Simulation summary

[GGA-PBEsol] monoclinic CsTiTe2 (C2/c), neutral tellurium antisite on the titanium site, calculated in a cell of 32 atoms (remark: doubtful): computed maximum gap around the Fermi energy = 0.228 eV